Zr2TiNbN4 (P-6m2), (11-20) surface, 4.6 Å film; DFT-r2SCAN; DOS within ~0.2 eV of E_F 0.717 states/eV per atom
V2MoMn (Fm-3m); optB86b-vdW; DOS within ~0.2 eV of E_F 0.622 states/eV per atom; mean magnitude of the group velocity on the Fermi surface 4.856 10⁵ m/s
GeTe (R-3m), sheet, 4 layers; r2SCAN+SOC; DOS within ~0.2 eV of E_F 0.045 states/eV per atom
Ba3Ca (P4/mmm); DFT-PBEsol; DOS within ~0.2 eV of E_F 1.461 states/eV per atom
TaV2N (001) surface (C2/m), 11.3 Å film; DFT-r2SCAN (remark: doubtful); DOS within ~0.2 eV of E_F 0.605 states/eV per atom; spin polarization ratio near the Fermi energy -4.24 %; maximum site-projected spin moment 2.191 μ_B
CaMgLaAg (110) surface (P4mm), 5.3 Å film; mBEEF; DOS within ~0.2 eV of E_F 0.886 states/eV per atom
HfInSe2 (11-20) surface (R3m), 5.4 Å film; DFT-HSE06; DOS within ~0.2 eV of E_F 0.099 states/eV per atom
Ca4Pt2Pd (10-11) surface (R-3m), 8.3 Å film; DFT-PBEsol; DOS within ~0.2 eV of E_F 0.477 states/eV per atom